crystal, system, method, remark, log10 of the high-pressure-limit rate constant (cm³ molecule⁻¹ s⁻¹) at 100 °C, log10 of the high-pressure-limit rate constant (cm³ molecule⁻¹ s⁻¹) at 200 °C, log10 of the high-pressure-limit rate constant (cm³ molecule⁻¹ s⁻¹) at 300 °C, log10 of the high-pressure-limit rate constant (cm³ molecule⁻¹ s⁻¹) at 400 °C
the gas-phase protolysis WO(CH3O)3Cl + CH3OH → WO(CH3O)4 + HCl, -, transition-state theory with Eckart tunneling on PW6B95-D3(BJ)//ωB97X-D3(BJ), the same calculation in ωB97M-V missed its lab check on rates, -15.9, -15.8, -15.6, -15.5
protolytic elimination of HBr from BH2Br + H2 to form BH3 in the gas phase, -, transition-state theory with Eckart tunneling on ωB97M-V//ωB97X-D3(BJ), this method missed its lab check on rates, -25.1, -22.3, -20.4, -19.1
protolytic elimination of CH4 from Ga(CH3)F2 + HF to form GaF3 in the gas phase, -, transition-state theory with Eckart tunneling on ωB97M-V//ωB97X-D3(BJ), this method missed its lab check on rates, -20.2, -18.8, -17.8, -17.0
gas-phase abstraction Rh(MeCp)(chd) + Br → Rh(cyclo[C(CH2)CHCHCHCH])(chd) + HBr, "chd: 1,3-cyclohexadiene", transition-state theory with Eckart tunneling on PBE0-D3(BJ)//ωB97X-D3(BJ), not checked against measurements, -10.1, -10.4, -10.8, -11.1